DFT results

Formula  Space group  Theory  Result
BaHgF₆  #166  r2SCAN shifted to the HSE06 gap  long-wavelength limit of the optical refractive index n∞ 2.07; electronic part of the relative permittivity (εel) 4.29; real part of the complex refractive index at 589 nm 2.57; optical birefringence (λ → ∞) 0.334; refractive-index anisotropy at 589 nm 0.631; absorption threshold for vertical transitions at α = 1 μm⁻¹ 2.49 eV
Y₄SnCSb  #63  r2SCAN meta-GGA  400–700 nm absorption cross section per volume of a sphere in water in the small-particle limit 14 μm²/μm³; 700–1350 nm absorption cross section per volume of a sphere in water in the small-particle limit 7.7 μm²/μm³
Ca3LaSe4  I4/mmm  r2SCAN+rVV10  La 5d orbital occupancy per atom 2.2; La 4f orbital occupancy per atom 0.2; centroid of the occupied La 4f PDOS (EF = 0) -3.50 eV; Se 4p orbital occupancy per atom 5.1; centroid of the occupied Se 4p PDOS (EF = 0) -4.35 eV
Sr₄Mg₃  #139  r2SCAN meta-GGA  400–700 nm absorption cross section per volume of a sphere in water in the small-particle limit 45 μm²/μm³; 700–1350 nm absorption cross section per volume of a sphere in water in the small-particle limit 5.8 μm²/μm³